DFT results

formula  system  theory  remark  harmonic frequency [1/cm]  harmonic vibrational frequency upon H-to-D isotopic substitution [1/cm]
OH-terminated amorphous SiO2 (4.1 OH nm⁻²)  band of the O-H stretch of hydrogen-bonded OH bonded to Si (the 2nd highest in wavenumber of 3 such; one mode per cell) at the reacting site after the step O-H* + SiMe3(OMe) → O-SiMe2(OMe)* + CH4, supercell cross-section 1.5 nm²  r²SCAN+rVV10  such values missed their lab check in r2SCAN+rVV10; one small patch, and a learned potential made the glass; the product may have lower forms  3368  2457